Simulation summary

r²SCAN run on TiFe₅Al₄ in P4/mmm finished: magnetic moment = 0.00 μB/atom